{"compound": "free pair of neutral aluminum and zinc atoms", "system": "lowest state found, referenced to the free atoms", "method": "scalar-relativistic MP2", "remark": "not checked against measurements", "two-body interaction energy at 1.8 Å separation [eV]": 2.672, "two-body interaction energy at 2 Å separation [eV]": 0.941, "two-body interaction energy at 2.2 Å separation [eV]": 0.137, "two-body interaction energy at 2.4 Å separation [eV]": -0.186}
{"compound": "In-Ga-Zn oxide (amorphous, 3:1:2 metal atomic ratio)", "system": "Zn atom (bonded to 5 O; 3.52 Å from the defect) at interstitial H (charge -1; as H on metal; nearest metals Ga at 1.6 Å, Zn at 2.1 Å, In at 3.1 Å, Zn at 3.2 Å and In at 3.3 Å)", "method": "r2SCAN meta-GGA", "remark": "such values missed their lab check; a learned potential made the glass; usually not the lowest form at this charge; includes a lasting rearrangement of the glass", "C_Q(⁶⁷Zn) [MHz]": -23.3, "η (EFG)": 0.79}
{"compound": "clean (111) surface of aluminum", "system": "Cl atom (bonded to B) of intact adsorbed BCl3, areal coverage of 0.91 per square nanometer", "method": "r²SCAN on r²SCAN+rVV10 geometries", "ground-state QTAIM charge of Cl [e]": -0.73, "Bader atomic charge q(Cl) in the core-hole final state, hole charge counted [e]": -0.04, "core-hole-induced increase in the adsorbate's Bader electron count (overestimates CT)": 0.48}
{"compound": "NH2 adsorbed on N/Ti-terminated TiN(100)", "method": "RPBE//rev-vdW-DF2", "remark": "the same calculation in rev-vdW-DF2 missed its lab check", "formation energy relative to NH₃(g) and H₂(g) [eV]": -0.01}
{"compound": "Ta", "space_group": "Im-3m", "system": "W migration by the vacancy mechanism, on Ta's site, paired with a vacancy of Ta", "method": "r2SCAN meta-GGA", "Bader charge on W at the saddle point [e]": -0.77, "magnetic moment of W at the transition state [μB]": 0.0, "relaxation volume ΔV_rel at the transition state [Å3]": -9.2, "shortest W-Ta interatomic distance at the saddle point [Å]": 2.75}
{"compound": "gaseous OsOCl3⁺", "system": "triplet, cation of: trichlorooxoosmium", "method": "ωB97X-D3(BJ)", "Os–O interatomic distance [Å]": 1.647, "distance from central Os to ligand Cl [Å]": 2.161, "Cl-Os-Cl bond angle [deg]": 105, "chlorine–osmium–oxygen angle [deg]": 114}
{"compound": "hydroxylated monoclinic HfO2(-111), with 2.3 terminal OH and 2.3 bridging OH per nm²", "system": "surface Hf atom (bonded to 6 O and H, and to C of the adsorbate; 1.8 Å below the adsorbate-free surface's top heavy atom) beside intact adsorbed AlMe2(OiPr), coverage 0.76 per nm²", "method": "PBEsol ΔSCF on r²SCAN+rVV10 geometries", "remark": "its lab check passed, but had no case like this; less sure for a transition metal in a compound", "ΔEB(Hf 4f7/2) relative to the substrate line [eV]": 0.08}
{"compound": "bare molybdenum(110)", "system": "reaction C3H9Si* + H2 → C3H10Si + H* at a full inhibitor layer of chlorotrimethylsilane (bound by SiMe3Cl → SiC3H9* + Cl*; 2.0 per nm²), A = 1.54 nm² per cell", "method": "r²SCAN+rVV10", "remark": "the saddle covers only an earlier part of the step", "H–Si separation at the saddle point for the bond that forms [Å]": 3.57, "interatomic H–H distance at the TS for a bond that breaks [Å]": 0.77, "smallest of the 3 scissile silicon–molybdenum bond distances at the transition state [Å]": 2.62, "longest silicon–molybdenum distance in the transition state among the 3 such bonds broken in the reaction [Å]": 2.80, "shorter of the two scissile carbon–molybdenum bond distances at the transition state [Å]": 2.62, "longer of the two scissile C–Mo bond lengths in the TS geometry [Å]": 2.69}
{"compound": "free pair of neutral potassium and gold atoms", "system": "energies in the center-of-mass system, collision at zero impact parameter, lowest state found", "method": "scalar-relativistic PBE0", "remark": "not checked against measurements", "closest-approach distance at 1000 eV [Å]": 0.627, "closest-approach distance at 3000 eV [Å]": 0.4415}
{"compound": "reaction TaNCl* + H* → TaN* + HCl* on N-terminated ε-TaN(10-11)", "method": "optB88-vdW//rev-vdW-DF2", "remark": "the same calculation in rev-vdW-DF2 missed its lab check; only an estimate, as no saddle converged; a reactant or product has no intact minimum", "activation energy Ea (reference: reactants adsorbed separately) [eV]": 3.55}
{"compound": "gaseous C6F6", "system": "name: hexafluorobenzene", "method": "r²SCAN-D4//ωB97X-D3(BJ)", "adiabatic ionization potential [eV]": 9.39}
{"compound": "In-Ga-Zn oxide (amorphous, 2:1:1 metal atomic ratio)", "system": "O atom (bonded to 1 In, 1 Ga and 1 Zn; 2.76 Å from the defect) at interstitial H (charge -1; as H on metal; nearest metals Ga at 1.8 Å, In at 2.0 Å, Zn at 2.5 Å, In at 3.1 Å and Ga at 3.2 Å)", "method": "LAK on r²SCAN geometries", "remark": "such values missed their lab check; a learned potential made the glass; usually not the lowest form at this charge", "C_Q (e²qQ/h) of ¹⁷O [MHz]": 3.82}
{"compound": "adsorbed C₆H₆ on Cu(111)", "method": "rev-vdW-DF2", "remark": "this method missed its lab check", "adsorption energy (negative values indicate binding) [eV]": -0.57, "formation energy relative to CH₄(g) and H₂(g) [eV]": 5.79}
{"compound": "α-aluminum oxide", "system": "yttrium-for-aluminum substitution (Y(Al)), net charge 0 e", "method": "r2SCAN meta-GGA", "remark": "such values missed their lab check", "initial-state O 1s BE shift vs. the perfect crystal (avg. of 3 atoms, 2.1 Å from defect center) [eV]": -0.28, "initial-state O 1s BE shift vs. the perfect crystal (avg. of 3 atoms, 2.3 Å from defect center) [eV]": -0.27, "mean O 1s BE shift vs. defect-free bulk in the initial-state approximation (2 atoms 3.1 Å from the defect centre, lower-valued of 2 groups at this distance) [eV]": 0.10, "average initial-state O 1s core-level shift (CLS, binding-energy scale) from pristine bulk for 3 atoms in the shell 3.1 Å from the defect center, higher in value of the shell's 2 environments [eV]": 0.20, "initial-state O 1s BE shift vs. the perfect crystal (avg. of 2 atoms, 4.2 Å from defect center) [eV]": -0.21}
{"compound": "bixbyite indium(III) oxide", "space_group": "Ia3̄", "system": "nitrogen-for-oxygen substitution adjacent to an interstitial fluorine atom (N(O)–Fᵢ), charge -1, spin 1/2, about C1 symmetry, nucleus: In with 5 O at 2.14 to 2.29 Å and 1 N at 2.18 Å, 2.18 Å from the atom with the most spin", "method": "DD-PBE0 on HSE06 geometries", "remark": "a lower, rearranged state exists; the isotropic part lacks core polarization", "isotropic part of the ¹¹⁵In hyperfine interaction [MHz]": -161, "axial component of the ¹¹⁵In hyperfine tensor, (A∥ − a_iso)/2 [MHz]": -3.37}
{"compound": "Cu(111) (clean) vs. a-SiO₂ (4.1 OH nm⁻²)", "system": "initial uptake of bis(tert-butylimido)bis(dimethylamido)molybdenum with no inhibitor, precursor gas at 10 Pa", "method": "transition-state theory on optB88-vdW//r²SCAN+rVV10 (no better than guessing on published processes)", "remark": "r2SCAN+rVV10 missed its lab check on sticking probabilities; first steps on ideal surfaces, not a film's selectivity; one patch of a glass that a learned potential made; the limits are for a further step that takes 1 s or no time; the slab has a lower form; this approach missed its lab check on selectivity; uptake on SiO2 may be too high", "lower limit of log_10[R_uptake(Cu(111))/R_uptake(SiO₂)] at 250 °C": -4.0, "lower limit of log_10[R_uptake(Cu(111))/R_uptake(SiO₂)] at 350 °C": -6.1, "upper limit of log10(R_Cu(111)/R_SiO₂) for uptake at 250 °C": -3.0, "upper limit of log10(R_Cu(111)/R_SiO₂) for uptake at 350 °C": -3.9}